[optB88-vdW//rev-vdW-DF2] surface-bound C2H6 on silicon-terminated tetragonal MoSi2(112) (remark: the same calculation in rev-vdW-DF2 missed its lab check on binding energies): harmonic free energy of adsorption at 10 Pa (200 °C) = 0.66 eV, harmonic free energy of adsorption at 10 Pa (300 °C) = 0.84 eV, harmonic free energy of adsorption at 10 Pa (400 °C) = 1.03 eV
[r2SCAN+rVV10//rev-vdW-DF2] I(ads) as an atomic adsorbate on Si-terminated NbSi2(10-12) (remark: the same calculation in rev-vdW-DF2 missed its lab check on binding energies): harmonic free energy of adsorption at 10 Pa (200 °C) = -1.89 eV, harmonic free energy of adsorption at 10 Pa (300 °C) = -1.68 eV, harmonic free energy of adsorption at 10 Pa (400 °C) = -1.48 eV
[optB88-vdW//rev-vdW-DF2] AlH3(N(CH3)3) adsorbed on Al/Ir-terminated IrAl(110) (remark: the same calculation in rev-vdW-DF2 missed its lab check on binding energies): harmonic free energy of adsorption at 10 Pa (200 °C) = -2.18 eV, harmonic free energy of adsorption at 10 Pa (300 °C) = -1.92 eV, harmonic free energy of adsorption at 10 Pa (400 °C) = -1.67 eV
[r2SCAN+rVV10//rev-vdW-DF2] Ni(CO)4 adsorbed on NiSi(111) exposing both Ni and Si atoms (remark: the same calculation in rev-vdW-DF2 missed its lab check on binding energies; some starts fell apart, so it may be short-lived): harmonic free energy of adsorption at 10 Pa (200 °C) = -0.06 eV, harmonic free energy of adsorption at 10 Pa (300 °C) = 0.23 eV, harmonic free energy of adsorption at 10 Pa (400 °C) = 0.52 eV
[RPBE//rev-vdW-DF2] HF/Rh(211) adsorption system (remark: the same calculation in rev-vdW-DF2 missed its lab check on binding energies): harmonic free energy of adsorption at 10 Pa (200 °C) = 0.86 eV, harmonic free energy of adsorption at 10 Pa (300 °C) = 1.05 eV, harmonic free energy of adsorption at 10 Pa (400 °C) = 1.24 eV
[r2SCAN+rVV10//rev-vdW-DF2] NHNH/Pt(111) adsorption system (remark: the same calculation in rev-vdW-DF2 missed its lab check on binding energies): harmonic free energy of adsorption at 10 Pa (200 °C) = -0.65 eV, harmonic free energy of adsorption at 10 Pa (300 °C) = -0.38 eV, harmonic free energy of adsorption at 10 Pa (400 °C) = -0.12 eV
[r2SCAN+rVV10//rev-vdW-DF2] CH3Cl/Mo(111) adsorption system (remark: the same calculation in rev-vdW-DF2 missed its lab check on binding energies): harmonic free energy of adsorption at 10 Pa (200 °C) = 0.35 eV, harmonic free energy of adsorption at 10 Pa (300 °C) = 0.56 eV, harmonic free energy of adsorption at 10 Pa (400 °C) = 0.76 eV
[rev-vdW-DF2] CH3NCH2/Al3Ta(110) (Al-terminated) (remark: this method missed its lab check on binding energies): harmonic free energy of adsorption at 10 Pa (200 °C) = -0.21 eV, harmonic free energy of adsorption at 10 Pa (300 °C) = 0.06 eV, harmonic free energy of adsorption at 10 Pa (400 °C) = 0.34 eV
[optB88-vdW//rev-vdW-DF2] Si-terminated IrSi(011) slab (axes b < a < c) carrying adsorbed HCN (remark: the same calculation in rev-vdW-DF2 missed its lab check on binding energies): harmonic free energy of adsorption at 10 Pa (200 °C) = 0.11 eV, harmonic free energy of adsorption at 10 Pa (300 °C) = 0.36 eV, harmonic free energy of adsorption at 10 Pa (400 °C) = 0.62 eV
[r2SCAN+rVV10//rev-vdW-DF2] cyclo[CH2CH2CH2CHCH] adsorbed on Si-terminated TaSi2(10-12) (remark: the same calculation in rev-vdW-DF2 missed its lab check on binding energies): harmonic free energy of adsorption at 10 Pa (200 °C) = 0.13 eV, harmonic free energy of adsorption at 10 Pa (300 °C) = 0.41 eV, harmonic free energy of adsorption at 10 Pa (400 °C) = 0.68 eV
[rev-vdW-DF2] Al(N(CH3)2)2(CH3) adsorbed on Al-terminated γ-TiAl(110) (remark: this method missed its lab check on binding energies): harmonic free energy of adsorption at 10 Pa (200 °C) = -0.99 eV, harmonic free energy of adsorption at 10 Pa (300 °C) = -0.65 eV, harmonic free energy of adsorption at 10 Pa (400 °C) = -0.32 eV
[optB88-vdW//rev-vdW-DF2] SiH(CH3)3 adsorbed on Ni(111) (remark: the same calculation in rev-vdW-DF2 missed its lab check on binding energies): harmonic free energy of adsorption at 10 Pa (200 °C) = 0.54 eV, harmonic free energy of adsorption at 10 Pa (300 °C) = 0.76 eV, harmonic free energy of adsorption at 10 Pa (400 °C) = 0.97 eV
[optB88-vdW//rev-vdW-DF2] SiF3I adsorbed on the (131) surface of C54-phase TiSi2 with mixed Si/Ti termination (lattice parameters a < b < c) (remark: the same calculation in rev-vdW-DF2 missed its lab check on binding energies): harmonic free energy of adsorption at 10 Pa (200 °C) = 0.27 eV, harmonic free energy of adsorption at 10 Pa (300 °C) = 0.52 eV, harmonic free energy of adsorption at 10 Pa (400 °C) = 0.76 eV
[rev-vdW-DF2] Ir(EtCp)(cod) adsorbed on Ir(211), cod: 1,5-cyclooctadiene (remark: this method missed its lab check on binding energies): harmonic free energy of adsorption at 10 Pa (200 °C) = -2.82 eV, harmonic free energy of adsorption at 10 Pa (300 °C) = -2.48 eV, harmonic free energy of adsorption at 10 Pa (400 °C) = -2.15 eV
[rev-vdW-DF2] surface-bound WCl6 on silicon-terminated tetragonal WSi2(112) (remark: this method missed its lab check on binding energies; some starts fell apart, so it may be short-lived): harmonic free energy of adsorption at 10 Pa (200 °C) = -1.05 eV, harmonic free energy of adsorption at 10 Pa (300 °C) = -0.82 eV, harmonic free energy of adsorption at 10 Pa (400 °C) = -0.58 eV
[rev-vdW-DF2] ring-closed C(CH2CH3)(SiI3)CHCHCHCH adsorbed on the silicon-terminated (111) face of CoSi2 (remark: this method missed its lab check on binding energies): harmonic free energy of adsorption at 10 Pa (200 °C) = 0.66 eV, harmonic free energy of adsorption at 10 Pa (300 °C) = 0.96 eV, harmonic free energy of adsorption at 10 Pa (400 °C) = 1.24 eV
[rev-vdW-DF2] SiF(CH3)3/W(110) adsorption system (remark: this method missed its lab check on binding energies): harmonic free energy of adsorption at 10 Pa (200 °C) = 0.64 eV, harmonic free energy of adsorption at 10 Pa (300 °C) = 0.88 eV, harmonic free energy of adsorption at 10 Pa (400 °C) = 1.11 eV
[r2SCAN+rVV10//rev-vdW-DF2] Co(iPr-amd)2 adsorbed on Co/Si-terminated CoSi(100), iPr-amd: N,N'-diisopropylacetamidinate (remark: the same calculation in rev-vdW-DF2 missed its lab check on binding energies; the energy of spin polarization is rev-vdW-DF2's; close to its periodic image, so may depend on the cell's size; may be bound too weakly, as this method favours another spin; the slab's lower magnetic state isn't used): harmonic free energy of adsorption at 10 Pa (200 °C) = -2.11 eV, harmonic free energy of adsorption at 10 Pa (300 °C) = -1.73 eV, harmonic free energy of adsorption at 10 Pa (400 °C) = -1.35 eV
[rev-vdW-DF2] Al(C2H5)Cl2 adsorbed on CoAl(110) exposing both Al and Co atoms (remark: this method missed its lab check on binding energies; some starts fell apart, so it may be short-lived): harmonic free energy of adsorption at 10 Pa (200 °C) = -0.53 eV, harmonic free energy of adsorption at 10 Pa (300 °C) = -0.27 eV, harmonic free energy of adsorption at 10 Pa (400 °C) = -0.01 eV
[optB88-vdW//rev-vdW-DF2] SiHI3 adsorbed on Ni-terminated δ-Ni2Si(100) (axes b < a < c) (remark: the same calculation in rev-vdW-DF2 missed its lab check on binding energies; some starts fell apart, so it may be short-lived): harmonic free energy of adsorption at 10 Pa (200 °C) = -1.02 eV, harmonic free energy of adsorption at 10 Pa (300 °C) = -0.75 eV, harmonic free energy of adsorption at 10 Pa (400 °C) = -0.49 eV
[r2SCAN+rVV10//rev-vdW-DF2] AlH2Br adsorbed on Al3Sc(111) exposing both Al and Sc atoms (remark: the same calculation in rev-vdW-DF2 missed its lab check on binding energies; some starts fell apart, so it may be short-lived): harmonic free energy of adsorption at 10 Pa (200 °C) = -0.66 eV, harmonic free energy of adsorption at 10 Pa (300 °C) = -0.41 eV, harmonic free energy of adsorption at 10 Pa (400 °C) = -0.16 eV
[RPBE//rev-vdW-DF2] atomic F on the mixed N/Ti-terminated TiN(100) surface (remark: the same calculation in rev-vdW-DF2 missed its lab check on binding energies): harmonic free energy of adsorption at 10 Pa (200 °C) = -4.12 eV, harmonic free energy of adsorption at 10 Pa (300 °C) = -3.91 eV, harmonic free energy of adsorption at 10 Pa (400 °C) = -3.71 eV
[RPBE//rev-vdW-DF2] CH3I adsorbed on the Mo/N-terminated (001) surface of β-Mo2N (remark: the same calculation in rev-vdW-DF2 missed its lab check on binding energies): harmonic free energy of adsorption at 10 Pa (200 °C) = 0.72 eV, harmonic free energy of adsorption at 10 Pa (300 °C) = 0.93 eV, harmonic free energy of adsorption at 10 Pa (400 °C) = 1.15 eV
[RPBE//rev-vdW-DF2] CH2NH/TiSi(210) adsorption system (Si-terminated surface, crystal axes chosen so that b < c < a) (remark: the same calculation in rev-vdW-DF2 missed its lab check on binding energies): harmonic free energy of adsorption at 10 Pa (200 °C) = 0.57 eV, harmonic free energy of adsorption at 10 Pa (300 °C) = 0.85 eV, harmonic free energy of adsorption at 10 Pa (400 °C) = 1.12 eV
[rev-vdW-DF2] EtCpH adsorbed on Al-terminated RuAl(100), EtCpH: 1-ethylcyclopentadiene (remark: this method missed its lab check on binding energies): harmonic free energy of adsorption at 10 Pa (200 °C) = -0.09 eV, harmonic free energy of adsorption at 10 Pa (300 °C) = 0.21 eV, harmonic free energy of adsorption at 10 Pa (400 °C) = 0.50 eV
[optB88-vdW//rev-vdW-DF2] Al(CH3)F2 adsorbed on Ru(0001) (remark: the same calculation in rev-vdW-DF2 missed its lab check on binding energies; some starts fell apart, so it may be short-lived): harmonic free energy of adsorption at 10 Pa (200 °C) = -0.16 eV, harmonic free energy of adsorption at 10 Pa (300 °C) = 0.10 eV, harmonic free energy of adsorption at 10 Pa (400 °C) = 0.35 eV
[RPBE//rev-vdW-DF2] AlH(CH3)Br adsorbed on Al-terminated Al3Ti(110) (remark: the same calculation in rev-vdW-DF2 missed its lab check on binding energies): harmonic free energy of adsorption at 10 Pa (200 °C) = 0.17 eV, harmonic free energy of adsorption at 10 Pa (300 °C) = 0.44 eV, harmonic free energy of adsorption at 10 Pa (400 °C) = 0.71 eV
[rev-vdW-DF2] Hacac adsorbed on Ru/Si-terminated CsCl-type RuSi(110), Hacac: acetylacetone (enol) (remark: this method missed its lab check on binding energies): harmonic free energy of adsorption at 10 Pa (200 °C) = 0.64 eV, harmonic free energy of adsorption at 10 Pa (300 °C) = 0.95 eV, harmonic free energy of adsorption at 10 Pa (400 °C) = 1.26 eV
[rev-vdW-DF2] CH3CHCH2/Mo3Si(110) (Si-terminated) (remark: this method missed its lab check on binding energies): harmonic free energy of adsorption at 10 Pa (200 °C) = 0.56 eV, harmonic free energy of adsorption at 10 Pa (300 °C) = 0.83 eV, harmonic free energy of adsorption at 10 Pa (400 °C) = 1.09 eV
[r2SCAN+rVV10//rev-vdW-DF2] SiCl3F adsorbed on Si-terminated Mo5Si3(110) (remark: the same calculation in rev-vdW-DF2 missed its lab check on binding energies): harmonic free energy of adsorption at 10 Pa (200 °C) = 0.80 eV, harmonic free energy of adsorption at 10 Pa (300 °C) = 1.04 eV, harmonic free energy of adsorption at 10 Pa (400 °C) = 1.27 eV
[optB88-vdW//rev-vdW-DF2] Al(N(CH3)2)F2(ads) on NiAl(110) terminated by a mixed Al/Ni layer (remark: the same calculation in rev-vdW-DF2 missed its lab check on binding energies): harmonic free energy of adsorption at 10 Pa (200 °C) = -0.93 eV, harmonic free energy of adsorption at 10 Pa (300 °C) = -0.64 eV, harmonic free energy of adsorption at 10 Pa (400 °C) = -0.35 eV
[RPBE//rev-vdW-DF2] HCHO/HfSi(210) adsorption system (Si-terminated surface, crystal axes chosen so that b < c < a) (remark: the same calculation in rev-vdW-DF2 missed its lab check on binding energies): harmonic free energy of adsorption at 10 Pa (200 °C) = 0.09 eV, harmonic free energy of adsorption at 10 Pa (300 °C) = 0.35 eV, harmonic free energy of adsorption at 10 Pa (400 °C) = 0.60 eV